formula, space group, theory, net magnetic moment [μB per atom]
C₅H₈O₅N₂, "P-1, triclinic", r2SCAN+rVV10, 0.00
Sc2Fe3Ga4, Cmc21, r2SCAN meta-GGA, 0.00
thortveitite (Sc₂Si₂O₇), -, r2SCAN0, 0.00
K₂MoS₄, "Pnma, orthorhombic", r2SCAN meta-GGA, 0.00